DFT results

Within PBEsol, a neutral v_Zn center (site 2 of 4) in Zn₈AgMg₃ (space group #156) (36-atom cell, chemical potentials of the pure elements) is found to have an E_f of 0.52 eV. A neutral Se_Cu center in a sheet of BiCuSeTe (32-atom cell, chemical potentials of the pure elements) was studied in MACE-MPA-0 (machine-learned potential), where its E_f equals 1.03 eV. A neutral v_Ba center (site 1 of 2) in barium nitride hydride (space group #160) (28-atom cell, chemical potentials of the pure elements) was studied in mBEEF (remark: doubtful: it includes the strain energy of another functional's geometry), where its E_f equals 3.41 eV. A neutral v_Te center in Sr₄SbTe₃ (space group #221) (32-atom cell, chemical potentials of the pure elements) was studied in PET-OMAD-S (machine-learned potential), where its E_f equals 1.47 eV. Within HSE06, a neutral Zr_Hf center in MoZr₂HfC₄ (space group #160) (32-atom cell, chemical potentials of the pure elements) (remark: doubtful: it includes the strain energy of another functional's geometry) is found to have an E_f of -0.16 eV. Within PBEsol, a neutral Cu vacancy in Ni9CuSi2 (space group P4/mmm) (48-atom cell, from the pure elements) is found to have an E_f of 1.65 eV. Within r²SCAN, a neutral Hgᵢ center in ordered Mg₀.₁₂₅Cd₀.₇₅Hg₀.₁₂₅Te (space group #1) (32-atom cell, chemical potentials of the pure elements) is found to have an E_f of 1.32 eV. A neutral v_Te center (7-fold site) in Sc₇Ge₂Te₂ (space group #44) (33-atom cell, chemical potentials of the pure elements) was studied in r²SCAN, where its E_f equals 3.89 eV. A neutral v_S center (site 1 of 2) in SnSTe (space group #160) (24-atom cell, chemical potentials of the pure elements) was studied in PBEsol, where its E_f equals 1.20 eV. A neutral Ta vacancy (3-fold site) in Ta4IrC2 (space group P21/m) (28-atom cell, from the pure elements) was studied in TM (remark: doubtful: it includes the strain energy of another functional's geometry), where its E_f equals 4.24 eV. Within r²SCAN, a neutral v_Se center (site 2 of 3) in Pb₇Se₃Te₄ (space group #8) (42-atom cell, chemical potentials of the pure elements) is found to have an E_f of 2.62 eV. Within r2SCAN+D3(BJ), a neutral Oᵢ center in TaHf₃Se₈ (space group #164) (36-atom cell, chemical potentials of the pure elements) (remark: doubtful) is found to have an E_f of -1.51 eV. A neutral v_Te center (site 1 of 2) in ordered PbS₀.₃₇₅Se₀.₁₂₅Te₀.₅ (space group #166) (32-atom cell, chemical potentials of the pure elements) was studied in AM05 (remark: doubtful: it includes the strain energy of another functional's geometry), where its E_f equals 2.12 eV. A neutral In_Au center in In₃AgAu₃Pd₂ (space group #189) (27-atom cell, chemical potentials of the pure elements) was studied in r2SCAN+rVV10 (remark: doubtful), where its E_f equals -0.11 eV. Within HSE06, a neutral Ca_Zn center (8-fold site) in Zn₆Au₃Ca₂ (space group #157) (33-atom cell, chemical potentials of the pure elements) (remark: doubtful: it includes the strain energy of another functional's geometry) is found to have an E_f of 1.02 eV. A neutral v_Cd center (site 5 of 6) in ordered Mg₀.₂₅Cd₀.₇₅S₀.₇₅Te₀.₂₅ (space group #8) (32-atom cell, chemical potentials of the pure elements) was studied in PET-MAD-S 1.6 (machine-learned potential), where its E_f equals 3.29 eV. A neutral Nᵢ center in RhLa₈Ge₅ (space group #82) (28-atom cell, chemical potentials of the pure elements) was studied in r²SCAN, where its E_f equals -1.80 eV. Within HSE06, a neutral Heᵢ center in InAgRbCl₆ (space group #5) (27-atom cell, chemical potentials of the pure elements) (remark: doubtful: it includes the strain energy of another functional's geometry) is found to have an E_f of 0.08 eV. Within vdW-DF2, a neutral v_Sn center (site 8 of 8) in ordered Sn₀.₅Si₀.₁₂₅Ge₀.₃₇₅ (space group #6) (32-atom cell, chemical potentials of the pure elements) (remark: doubtful: it includes the strain energy of another functional's geometry) is found to have an E_f of -1.54 eV. A neutral Sn vacancy (site 2 of 3) in Sr2InRh3Sn4 (space group P-4m2) (30-atom cell, from the pure elements) was studied in r²SCAN, where its E_f equals 2.37 eV. A neutral v_S center (site 4 of 7) in Mo₃TiS₇Se (space group #6) (24-atom cell, chemical potentials of the pure elements) was studied in HSE06+D3(BJ) (remark: doubtful: it includes the strain energy of another functional's geometry), where its E_f equals 2.25 eV. Within PET-OMat-S (machine-learned potential), a neutral C vacancy in Ti4CrCN4 (space group R3m) (40-atom cell, from the pure elements) is found to have an E_f of 0.99 eV. A neutral v_Y center (next to 2 Al and 6 Zn) in AlZn₃Y₄ (space group #47) (32-atom cell, chemical potentials of the pure elements) was studied in HSE06 (remark: doubtful: it includes the strain energy of another functional's geometry), where its E_f equals 2.00 eV. Within PBEsol, a neutral Co_Fe center in CoFeTi₂Sb₂ (space group #115) (24-atom cell, chemical potentials of the pure elements) is found to have an E_f of -0.90 eV. Within SevenNet-l3i5 (machine-learned potential), a neutral v_Cu center in Cu₄AuCa (space group #216) (24-atom cell, chemical potentials of the pure elements) is found to have an E_f of 0.65 eV. Within HSE06, a neutral Zn_C center in ZnV₄C₂S (space group #187) (32-atom cell, chemical potentials of the pure elements) (remark: doubtful: it includes the strain energy of another functional's geometry) is found to have an E_f of 4.96 eV. A neutral Mg interstitial in MgAg3Ga3 (space group R-3) (28-atom cell, from the pure elements) was studied in PBEsol, where its E_f equals -0.82 eV. A neutral Cᵢ center in ordered Hf₀.₂₅Zr₀.₇₅ (space group #25) (Zr-rich case, periodic cell with 32 atoms) was studied in r²SCAN, where its E_f equals -2.04 eV. Within PET-OMat-S (machine-learned potential), a neutral v_W center (10-fold site) in W₂NbS₃Te₃ (space group #8) (27-atom cell, chemical potentials of the pure elements) (remark: doubtful: it includes the strain energy of another functional's geometry) is found to have an E_f of 3.17 eV. A neutral Mn_Pt center in Pt₂IrMn (space group #123) (32-atom cell, chemical potentials of the pure elements) was studied in OFR2 (remark: doubtful: it includes the strain energy of another functional's geometry), where its E_f equals -0.24 eV. Within r²SCAN, a neutral v_Ga center (site 1 of 6) in Ga₆N₄PAs (space group #156) (36-atom cell, chemical potentials of the pure elements) is found to have an E_f of 4.89 eV. A neutral Al_Cu center (site 1 of 2) in Al₆Cu₆Ca (space group #12) (26-atom cell, chemical potentials of the pure elements) was studied in r²SCAN, where its E_f equals -0.01 eV.